Q: What does r²SCAN give for Mg2Ni6N (Fm-3m)?
A: The g(EF) is 0.55 per eV per atom.

Task: estimate the r²SCAN result for AlGaV3 (C2/m).
Answer: g(EF) 0.59 per eV per atom

Task: estimate the r²SCAN result for N3Sc4Si3Ti2 (C2/c).
Answer: g(EF) 0.31 per eV per atom

Task: estimate the r²SCAN result for Ga4IrMg (C2/m).
Answer: g(EF) 0.24 per eV per atom